DFT results

Calculations on ordered CdS$_{0.2}$Se$_{0.8}$ in I$\bar{4}$, No. 82 with Stillinger-Weber (force field) yield a volume of 27.1 Å³ per atom.
Calculations on AlCu$_2$Ag in Pmmn, No. 59 with r²SCAN+SOC yield a volume of 13.6 Å³ per atom.
With r2SCAN meta-GGA, we obtain for monoclinic NbAlO$_4$ a volume of 11.7 Å³ per atom.
Calculations on Pt$_6$CaB$_2$ in P6/mmm, No. 191 with r2SCAN meta-GGA yield a volume of 16.3 Å³ per atom.
Calculations on Co$_3$Fe$_2$Mn in Cmmm, No. 65 with DFT (PBEsol) yield a volume of 10.9 Å³ per atom.
With HSE06 hybrid DFT, we obtain for EuBa$_3$H$_4$Cl$_4$ in I4mm, No. 107 a volume of 22.4 Å³ per atom.
With PET-MAD-S 1.6 (machine-learned potential), we obtain for Ga5AlP4Sb2 in Cm a volume of 23.1 Å³ per atom.
With MACE-MPA-0 (machine-learned potential), we obtain for PtPdSi in P4/nmm, No. 129 a volume of 15.3 Å³ per atom.